Computed values

compound & case & functional & remark & result \\
\hline
clean Al(111) & band of the umbrella of CH3 bonded to N (one mode per cell) at the reacting site before the step SiMe3* → SiMe2* + Me* (earlier: SiMe3(NMe2) dissociates at its bond to NMe2), supercell cross-section 1.1 nm² & GGA-PBEsol & such values missed their lab check in r2SCAN+rVV10 & harmonic vibrational frequency 1347 cm-1 \\
conversion of surface-bound H₂O to surface-bound OH and one H adatom on Mo(110) with acac preadsorbed at an areal density of 2.3 nm⁻² & 1.75 nm² cell, acac: acetylacetonate & RPBE//rev-vdW-DF2 & the layer has a lower arrangement that the search missed; the barrier may be too high, as the path starts above the reactants' lowest state & activation barrier relative to the adsorbed reactant 0.91 eV \\